Within PBEsol on HSE06 geometries, the vacancy-Hf pair (V_{N}–Hf_{Al}) in AlN (charge 0, spin 1, about Cs symmetry) is found to have a net spin on all the Al atoms of 0.86 electrons, a net spin on all the Hf atoms of 0.63 electrons and a net spin on all the N atoms of 0.51 electrons.